| Formula | Case | Method | Remark | Segregation energy at the most stable site, relative to a substitutional site in bulk Ru (negative = favorable segregation) [eV] |
|---|---|---|---|---|
| Cr at the (11-24)[1-100] symmetric tilt grain boundary in hcp Ru | one solute atom per 0.65 nm² | RPBE | the same calculation in r2SCAN missed its lab check | -0.36 |